First-principles data

## KRbAl2Ge2O8 in P3
MACE-MPA-0 (machine-learned potential) results
formation energy: -2.42 eV/atom

## In2O3 in C2/c, (001) surface plane, 10.6-Å-thick slab
DFT (LDA) results
electron affinity: 5.33 eV
measured: In2O3 (Ia-3): electron affinity 4.5 eV

## SnGe4SiN8 in Pm, neutral copper interstitial, 28-site supercell, all Δμ = 0 relative to the elemental phases
PET-OMAD-S (machine-learned potential) results
formation energy: 1.23 eV

## InGaO2 in R3m, sheet, 1 layer
PET-MAD-S 1.6+D3(BJ) (machine-learned potential) results
cleavage energy: 0.59 J/m2

## TiTa2Si6 in C222, (001) surface plane, 6.6-Å-thick slab
WC results
remark: doubtful: it includes the strain energy of another functional's geometry
surface energy: 2.65 J/m2

## NiFe in P-6m2, (11-20) surface plane, 4.9-Å-thick slab
DFT-PBEsol results
mean distance to the nearest neighbour: 2.393 Å
distance between the film's outermost nuclei: 3.610 Å
shortest distance between two atoms: 2.386 Å

## Cs2SiF6 in Fm-3m, (110) surface plane, 9.4-Å-thick slab
DFT-PBE results
surface energy: 0.19 J/m2

## Y3Sc3FeSbP in Pm
DFT-r2SCAN results
formation energy: -0.65 eV/atom